Calculated properties

Within HSE06, a (112̄0)-oriented AlAuHf surface [P6̄m2, No. 187] (6.6 Å film) is found to have a density of states within about 0.2 eV of the Fermi level of 0.475 states/eV per atom. Within HSE06, a (110)-oriented Pt₃Rh₅ surface [P4/mmm, No. 123] (7.7 Å film) (remark: doubtful) is found to have a density of states within about 0.2 eV of the Fermi level of 0.967 states/eV per atom. Within PBEsol, a neutral missing Co atom in GaCoFeTi [F4̄3m, No. 216] (32-atom cell) is found to have a density of states within about 0.4 eV of the Fermi level of 0.594 states/eV per atom. The (110) surface of TiNbVIr [F-43m] (6.5 Å film) was studied in HSE06, where its density of states within about 0.2 eV of the Fermi level equals 0.614 states/eV per atom. NiAs-type SnPt was studied in vdW-DF2, where its density of states within about 0.4 eV of the Fermi level equals 0.379 states/eV per atom. A neutral missing Se atom in Co₃Se₄O₁₀Cl₂ [C2/m, No. 12] (38-atom cell) was studied in r2SCAN, where its net spin moment of the cell equals 20 μB and its largest spin moment on one atom equals 2.828 μB. Within HSE06, Bi₆As₂SbS₁₁ [Cm, No. 8] (middle pair) is found to have a computed widest gap near the Fermi level of 1.038 eV and a computed gap between filled and empty levels of 1.038 eV. Within PET-OMat-S (machine-learned potential), a (010)-oriented Ni₂Ru₃Mo surface [Amm2, No. 38] (6.7 Å film) is found to have a surface energy of 2.64 J/m². A neutral missing P atom (next to 4 Al) in Al₂GaP₃ [P6₃mc, No. 186] (36-atom cell) was studied in MVS, where its computed widest gap near the Fermi level equals 1.225 eV and its computed gap between filled and empty levels equals 0.000 eV. Within PBEsol, Au₂Cu₂Co₃Sc₂ [Fmm2, No. 42] is found to have an energy of formation of -0.36 eV per atom. Te-site P (site 1 of 2) in WTa₂Se₄Te₂ [P3m1, No. 156] (1 in 8) was studied in LDA (remark: doubtful: the cells may differ in a second way, such as a distortion that only some of them made, so their differences needn't come from the stated change), where its density of states within about 0.4 eV of the Fermi level equals 0.564 states/eV per atom. TiB [Pnma, No. 62] was studied in r2SCAN, where its density of states within about 0.2 eV of the Fermi level equals 0.461 states/eV per atom.